DFT-r2SCAN predicts that interstitial manganese (Mnᵢ) in cubic GaAs (charge +2, 5 unpaired electrons) has an onsite force constant Φii of the manganese atom along any direction of 6.3 eV/Å².